| Crystal | Space group | System | Theory | Remark | Enthalpy of formation [eV/atom] |
|---|---|---|---|---|---|
| monoclinic Mo2AlAuO8 | P2, #3 | - | DFT-PBE | - | -1.76 |
| monoclinic TlV4O10 | C2/m, #12 | - | PBE+U | - | -2.22 |
| rhombohedral Sc3InO6 | R3, #146 | - | SevenNet-0 (machine-learned potential) | - | -3.06 |
| TiVO4 | I-4m2 | started as Imm2 | DFT-r2SCAN | doubtful: it includes the strain energy of another functional's geometry | -2.92 |
| ZnPb2WO5 | P3m1 | - | rev-vdW-DF2 | - | -1.15 |
| trigonal In4Cu7Pd | P-3m1, #164 | - | DFT-r2SCAN | - | -0.05 |
| cubic Au7Ni | Fm-3m, #225 | - | DFT-PBE | - | 0.05 |
| tetragonal V3Ba2CsO10 | P4/mmm, #123 | - | PBE+U | - | -2.63 |